{"formula": "Zn16Si7CO32", "sg": "No. 8", "xc": "r²SCANh", "average volume per atom [Å³ per atom]": 12.1}
{"formula": "Ti5CN4(10-17)", "sg": "No. 166", "xc": "r2SCAN meta-GGA", "surface energy σ [J/m2]": 1.95}